DFT results

formula, space group, system, functional, remark, formation energy [eV]
Pb2CdS2Se, P-3m1, "neutral Pb self-interstitial (Pb_i), 24-site supercell, all Δμ = 0 relative to the elemental phases", PBEsol, doubtful, 2.72